Simulation summary

am-InGaZnO₄, In atom (bonded to 6 O; 3.61 Å from the defect) at an O vacancy (charge +2; the missing O was bonded to 3 In and 1 Ga; nearest metals In at 2.1 Å, Ga at 2.3 Å, In at 2.5 Å, In at 3.0 Å and Ga at 3.3 Å) by LAK on r2SCAN geometries (remark: such values missed their lab check, which had only other elements; a learned potential made the glass; includes a lasting rearrangement of the glass) -> ¹¹⁵In C_Q 196 MHz
amorphous In-Ga-Zn oxide (In:Ga:Zn = 4:2:3), In atom (bonded to 5 O; 3.90 Å from the defect) at an O vacancy holding two H (charge 0; as two H on metals; the missing O was bonded to 3 In and 1 Zn; nearest metals Zn at 2.1 Å, In at 2.2 Å, In at 2.3 Å, In at 2.5 Å and Zn at 3.1 Å) by HSE06 on r2SCAN geometries (remark: such values missed their lab check, which had only other elements; a learned potential made the glass) -> ¹¹⁵In C_Q -134 MHz
amorphous In-Ga-O with In:Ga = 3:1, In atom (bonded to 5 O at 2.06 to 2.33 Å), no defects, quench #4 by r2SCAN with semicore states (remark: such values missed their lab check, which had only other elements; a learned potential made the glass) -> ¹¹⁵In C_Q 438 MHz
amorphous oxide with a metal composition of In:Ga:Zn = 4:1:1, In atom (bonded to 6 O at 2.06 to 2.33 Å) (the lower in coupling of 2 such), no defects, quench #4 by LAK on r2SCAN geometries (remark: such values missed their lab check, which had only other elements; a learned potential made the glass) -> ¹¹⁵In C_Q -242 MHz
amorphous In2O3, In atom (bonded to 5 O; 3.79 Å from the defect) at interstitial H (charge -1; as H on metal; nearest metals In at 1.9 Å, In at 1.9 Å, In at 2.6 Å, In at 2.6 Å and In at 3.8 Å) by HSE06 on r2SCAN geometries (remark: such values missed their lab check, which had only other elements; a learned potential made the glass; usually not the lowest form at this charge) -> ¹¹⁵In C_Q -378 MHz
amorphous oxide with a metal composition of In:Ga:Zn = 2:2:1, In atom (bonded to 6 O; 3.73 Å from the defect) at interstitial H (charge -1; as H on metal; nearest metals Ga at 1.7 Å, Zn at 1.7 Å, In at 3.0 Å, Ga at 3.0 Å and In at 3.2 Å) by r2SCAN (remark: such values missed their lab check, which had only other elements; a learned potential made the glass; usually not the lowest form at this charge; includes a lasting rearrangement of the glass) -> ¹¹⁵In C_Q 195 MHz, EFG asymmetry parameter η 0.33
amorphous oxide with a metal composition of In:Ga:Zn = 3:1:2, In atom (bonded to 5 O; 3.45 Å from the defect) at interstitial H (charge -1; as H on metal; nearest metals In at 1.7 Å, Ga at 2.9 Å, In at 3.0 Å, In at 3.4 Å and In at 3.4 Å) by r2SCAN (remark: such values missed their lab check, which had only other elements; a learned potential made the glass; usually not the lowest form at this charge) -> ¹¹⁵In C_Q -140 MHz, EFG asymmetry parameter η 0.40
amorphous oxide with a metal composition of In:Ga:Zn = 2:1:1, In atom (bonded to 6 O at 2.07 to 2.31 Å), no defects, quench #3 by LAK on r2SCAN geometries (remark: such values missed their lab check, which had only other elements; a learned potential made the glass) -> ¹¹⁵In C_Q -216 MHz
amorphous oxide with a metal composition of In:Ga:Zn = 5:1:6, In atom (with a share of the trapped electrons; neighbours O at 2.11, 2.14, 2.22 and 2.28 Å; nearest metal In at 3.09 Å; 3.44 Å from the defect) at interstitial H (charge -1; as a hydroxyl; nearest metals In at 2.5 Å, In at 2.6 Å, Zn at 2.6 Å, Zn at 2.7 Å and In at 2.9 Å) by HSE06 on r2SCAN geometries (remark: such values missed their lab check, which had only other elements; a learned potential made the glass; it may ionize in a larger cell; metals trap two of the electrons, and in HSE06 such forms are almost never as stable as charge +1; includes a lasting rearrangement of the glass; the sign means little, as η is near 1) -> ¹¹⁵In C_Q 175 MHz, EFG asymmetry parameter η 0.97